Calculated properties

With PET-MAD-S 1.6 (machine-learned potential), we obtain for a neutral platinum-on-silicon antisite defect (Pt_{Si}) (next to 2 Pt and 1 Si) in La₃Pt₂Si₄ (C2/m, no. 12) (27-atom supercell, elemental reference states) a formation energy E_f of 0.06 eV.